Within rev-vdW-DF2, SiHCl3(ads) → SiHCl2(ads) + Cl(ads) on acac-precovered (2.6 nm⁻²) Co/Si-terminated CoSi(100) (1.56 nm² cell, acac: acetylacetonate) (remark: this method missed its lab check on clean surfaces' barriers; a lower path may have been missed; DFT didn't follow the whole path) is found to have an activation barrier from the adsorbed reactant of 1.12 eV, a reverse activation barrier from the separately adsorbed products of 1.82 eV and an energy of the transition state relative to the gas-phase reactant of 0.59 eV. breakdown of Ir(CH2CHCH)(CO)3 already adsorbed on iridium (100) into Ir(CO)3* and CH2CHCH* was studied in optB88-vdW//rev-vdW-DF2 (remark: the same calculation in rev-vdW-DF2 missed its lab check), where its activation barrier from the adsorbed reactant equals 0.13 eV. Within r²SCAN+rVV10//rev-vdW-DF2, the Si-transfer step from adsorbed SiHSi to the Rh(100) surface, SiHSi* → SiH* + Si* (remark: the same calculation in rev-vdW-DF2 missed its lab check; an adsorbate has partly split) is found to have an activation barrier from the adsorbed reactant of 1.15 eV. Within optB88-vdW//rev-vdW-DF2, CH3CH(CH3)CH3* → CH3C(CH3)CH3* + H* on Al/Ru-terminated RuAl(110) (remark: the same calculation in rev-vdW-DF2 missed its lab check) is found to have an activation barrier from the adsorbed reactant of 0.98 eV and an energy of the transition state relative to the gas-phase reactant of 0.33 eV. the dissociation step *Mo(CH2CHCH2)4 → *Mo(CH2CHCH2)3 + *CH2CHCH2 on O/Mo(110) with 11.4 O atoms per nm² already on the surface (slab cell with a surface area of 1.75 nm²) was studied in optB88-vdW//rev-vdW-DF2 (remark: the same calculation in rev-vdW-DF2 missed its lab check on clean surfaces' barriers; the layer has a lower arrangement that the search missed), where its activation barrier from the adsorbed reactant equals 1.88 eV and its energy of the transition state relative to the gas-phase reactant equals 0.65 eV. the reaction Ni(iPr-dad)* → Ni* + iPr-dad* on Ni/Si-terminated NiSi(010) (axes b < a < c) (iPr-dad: 1,4-diisopropyl-1,4-diazabutadiene) was studied in optB88-vdW//rev-vdW-DF2 (remark: the same calculation in rev-vdW-DF2 missed its lab check; the surface itself rearranges), where its activation barrier from the adsorbed reactant equals 0.37 eV. the reaction Zr(MeCp)2* → Zr(cyclo[C(CH3)CHCCHCH])(MeCp)* + H* on Al-terminated D023-ZrAl3(110) was studied in r²SCAN+rVV10//rev-vdW-DF2 (remark: the same calculation in rev-vdW-DF2 missed its lab check; the barrier may be too low, as DFT didn't follow the whole path), where its activation barrier from the adsorbed reactant equals 0.79 eV. the H-transfer step from adsorbed CH3N(CH)CH2 to the Pt(111) surface, CH3N(CH)CH2* → CH3N(CH)CH* + H* was studied in optB88-vdW//rev-vdW-DF2 (remark: the same calculation in rev-vdW-DF2 missed its lab check), where its activation barrier from the adsorbed reactant equals 0.82 eV. the reaction Al(N(CH3)2)3I* → Al(N(CH3)2)2I* + N(CH3)2* on Al/Cu-terminated η2-CuAl(001) (axes b < c < a) was studied in r²SCAN+rVV10//rev-vdW-DF2 (remark: the same calculation in rev-vdW-DF2 missed its lab check; DFT didn't follow the whole path), where its activation barrier from the adsorbed reactant equals 0.96 eV. Within rev-vdW-DF2, the reaction Cu(hfac)(cod)* → Cu(cod)* + hfac* on Al-terminated θ-CuAl2(001) precovered with 13.7 H per nm² (1.83 nm² cell, cod: 1,5-cyclooctadiene, hfac: hexafluoroacetylacetonate) (remark: this method missed its lab check on clean surfaces' barriers; the surface itself rearranges; the layer rearranges into a higher form than its reference, and a lower one may exist; an adsorbed state may be short-lived; it may split as it lands; the barrier may be too high, as the path starts above the reactants' lowest state; the saddle has no imaginary mode on a rigid slab; may include a further rebuilding of the surface) is found to have an activation barrier from the adsorbed reactant of 0.55 eV. Within rev-vdW-DF2, the elementary step NH2* + * → NH* + H* on Ni2Al3(10-11) with Al termination (remark: this method missed its lab check) is found to have an activation barrier from the adsorbed reactant of 1.58 eV. the reaction AlF3* → AlF2* + F* on Al-terminated NiAl(100) was studied in optB88-vdW//rev-vdW-DF2 (remark: the same calculation in rev-vdW-DF2 missed its lab check), where its activation barrier from the adsorbed reactant equals 0.44 eV and its energy of the transition state relative to the gas-phase reactant equals -2.35 eV. Within r²SCAN+rVV10//rev-vdW-DF2, Cl scission step SiCl3OC(CH3)(CHC(CH3)(O))* → SiCl2OC(CH3)(CHC(CH3)(O))* + Cl* on the Co/Si termination of CoSi2(110) (remark: the same calculation in rev-vdW-DF2 missed its lab check; a lower, chelated state may have been missed; DFT didn't follow the whole path) is found to have an activation barrier from the adsorbed reactant of 0.51 eV. the decomposition of SiH2Cl2* into SiHCl2* and H* over Si-terminated C54 TiSi2(111) with C6H6 preadsorbed at 1.7 × 10¹⁴ cm⁻² (slab cell with a surface area of 1.82 nm²) was studied in optB88-vdW//rev-vdW-DF2 (remark: the same calculation in rev-vdW-DF2 missed its lab check on clean surfaces' barriers; it may split as it lands), where its activation barrier from the adsorbed reactant equals 0.04 eV. Within rev-vdW-DF2, the reaction CHCHC(C)CHCH* → CHCHCCHCH* + C* on Si-terminated HfSi(210) (axes b < c < a) (remark: this method missed its lab check; the surface itself rearranges) is found to have an activation barrier from the adsorbed reactant of 0.80 eV. the elementary step SiCH3* → CH3* + Si* on the Si-terminated (110) surface of Mo5Si3 was studied in optB88-vdW//rev-vdW-DF2 (remark: the same calculation in rev-vdW-DF2 missed its lab check; a much lower path may exist), where its activation barrier from the adsorbed reactant equals 1.51 eV.